{"compound": "amorphous multicomponent oxide with In, Ga and Zn cations in a mole ratio of 5:1:6", "system": "O atom (bonded to 1 In, 1 Ga and 1 Zn; 3.04 Å from the defect) at interstitial H (charge +1; as a hydroxyl; nearest metals Zn at 2.4 Å, Ga at 2.6 Å, Zn at 2.6 Å, Zn at 2.7 Å and In at 2.8 Å)", "method": "r2SCAN", "remark": "such values missed their lab check; a learned potential made the glass", "quadrupole coupling C_Q of ¹⁷O [MHz]": 4.86, "field-gradient asymmetry η": 0.12}